First-principles data

| formula | symmetry | system | functional | ionization potential [eV] |
|---|---|---|---|---|
| RbNa5As2 | Immm, #71 | (010) surface, 4.5 Å film | r2SCAN meta-GGA | 2.68 |